DFT results

Task: estimate the r2SCAN meta-GGA result for the (101) surface of BeB9O16H3 (space group P1, #1).
Answer: γ_surf 0.5 J/m2

Q: What does DFT (PBEsol) give for La12Fe6Sn (space group Im-3)?
A: The ΔEf is 0.0 eV/atom.

Q: What does r2SCAN meta-GGA give for BaAl2ZrO6 (space group P-1)?
A: The theoretical E_gap is 5.5 eV.

Q: What does r2SCAN meta-GGA give for Rh2Y3Sb3 (space group R-3m, #166)?
A: The elastic shear modulus is 41 GPa and the Young's modulus is 108 GPa.